First-principles data

## ReW$_{3}$SSe$_{7}$ (space group P1, no. 1), vanadium substituting for tungsten (next to 2 S and 4 Se), 1 of 6 replaced
rVV10 results
average DOS within approximately ±0.4 eV of the Fermi level: 0.334 states/eV per atom

## Sn$_{3}$Zn$_{5}$Sr$_{2}$ (space group Cmm2, no. 35), point defect Ba$_{Sr}$ (next to 4 Sn and 12 Zn), 1 of 6 replaced
GGA-PBEsol results
average DOS within approximately ±0.4 eV of the Fermi level: 0.286 states/eV per atom

## Ba2NbN3 (space group C2/c), neutral N vacancy (site 4 of 4), 24-atom cell
r²SCAN results
computed maximum gap around the Fermi energy: 0.962 eV
computed ε(lowest unoccupied) − ε(highest occupied): 0.000 eV

## Mg3AuAg2 (space group P4/mmm), (110) surface, 9.3 Å film
HSE06 results
computed VBM–CBM gap: 0.00 eV

## pyrochlore Sn$_{2}$La$_{2}$O$_{7}$, point defect Fe$_{Sn}$, 1 of 8 replaced
vdW-DF2 results
net spin magnetisation per cell: 1.999 Bohr magnetons
largest on-site spin moment: 1.755 Bohr magnetons

## KCsSb$_{3}$ (space group Fmmm, no. 69)
HSE06 results
computed maximum gap around the Fermi energy: 0.296 eV
computed ε(lowest unoccupied) − ε(highest occupied): 0.296 eV

## PbS$_{2}$ (space group Pa$\bar{3}$, no. 205)
SevenNet-0 (machine-learned potential) results
heat of formation: -0.25 eV atom⁻¹

## SnRh$_{6}$Sb (space group Fm$\bar{3}$m, no. 225), point defect V$_{Sn}$[0], supercell size: 32 atoms
HSE12s results
average DOS within approximately ±0.4 eV of the Fermi level: 0.578 states/eV per atom

## Fe$_{2}$MoV (space group P4/mmm, no. 123)
GGA-PBEsol results
cell parameter a: 2.746 angstrom
lattice constant c: 6.374 angstrom
crystal density: 8.931 g/cm³
⟨d$_{NN}$⟩: 2.450 angstrom
shortest interatomic contact: 2.383 angstrom

## GaCoMo (space group F$\bar{4}$3m, no. 216), vanadium substituting for molybdenum, 1 of 8 replaced
optB88-vdW results
remark: doubtful: it includes the strain energy of another functional's geometry
energy of substitution: -0.31 eV

## CoFe$_{3}$B$_{2}$ (space group Fmm2, no. 42)
r²SCAN results
magnetization M: 1.39 μ_B/atom

## In$_{3}$CuIr$_{2}$Mg$_{3}$ (space group P$\bar{6}$2m, no. 189), (10$\bar{1}$0)-oriented surface, thickness t = 13.2 Å
r2SCAN+D3(BJ)-ATM results
surface energy per unit area: 1.52 J/m²

## CdVO3 (space group Pnma), (100) surface, 7.1 Å film
BEEF-vdW results
magnetization M: 0.20 μ_B/atom

## Ba2FeNbO6 (space group Fm-3m)
LDA results
remark: not the ground state; doubtful: the moment doesn't fit the electron count, so bands are partly filled on this k-mesh
computed ε(lowest unoccupied) − ε(highest occupied): 0.000 eV

## Cu$_{2}$GeS$_{3}$ (space group Fdd2, no. 43), (010)-oriented surface, thickness t = 5.6 Å
HSE06 results
CBM depth below vacuum: 5.12 eV

## Au$_{2}$As$_{2}$SeS (space group Pc, no. 7)
LDA results
remark: doubtful: it includes the strain energy of another functional's geometry
ΔE$_{mix}$ vs. Pca21 AuAsS and Pca21 AuAsSe: 2.791 meV/atom

## InAg$_{3}$ (space group C2/m, no. 12)
HSE06 results
average DOS within approximately ±0.4 eV of the Fermi level: 0.263 states/eV per atom

## Ca5Ir3O12 (space group P-62m), In substituting for Ir, 1 in 6
r2SCAN+rVV10 results
energy of substitution: -1.03 eV

## Pb$_{3}$Mg$_{2}$S$_{5}$ (space group C2/m, no. 12), point defect Bi$_{Pb}$ (site 1 of 2), 1 of 12 replaced
r²SCAN results
cell parameter a: 6.758 angstrom
cell length b: 3.935 angstrom
lattice constant c: 17.38 angstrom
mean distance between the dopant and its 6 nearest neighbours: 2.864 angstrom
relative change in volume per atom: -0.211 %

## Ca$_{5}$Ge$_{3}$ (space group I4/mcm, no. 140), point defect As$_{Ge}$ (9-fold site), 1 of 12 replaced
r²SCAN results
cell parameter a: 7.655 angstrom
lattice constant c: 14.85 angstrom
mean nearest-neighbor distance d$_{NN}$ of the dopant site: 2.551 angstrom
relative change in volume per atom: -0.678 %

## SnFe$_{3}$ (space group P6$_{3}$/mmc, no. 194), point defect Zn$_{Sn}$, 1 of 6 replaced
HSE12s results
remark: doubtful: the cells may differ in a second way, such as a distortion that only some of them made, so their differences needn't come from the stated change
net spin magnetisation per cell: 57.21 Bohr magnetons
largest on-site spin moment: 3.387 Bohr magnetons

## C40 VGe$_{2}$
r²SCAN results
crystal density: 7.535 g/cm³
⟨d$_{NN}$⟩: 2.584 angstrom
cell parameter a: 4.777 angstrom
lattice constant c: 6.564 angstrom
mean Ge–neighbor distance (10 nearest neighbors): 2.689 angstrom
experimental value: a = 4.806, c = 6.634 Å (C40 (CrSi2 type), metastable, synthesized at high pressure, X-ray powder diffraction)

## GaZn$_{2}$CuTe$_{4}$ (space group I$\bar{4}$2m, no. 121)
LDA results
computed maximum gap around the Fermi energy: 0.583 eV
computed ε(lowest unoccupied) − ε(highest occupied): 0.583 eV

## Sr2CaO3 (space group P-3m1), (10-10) surface, 9.2 Å film
HLE16 results
CBM depth below vacuum: 2.08 eV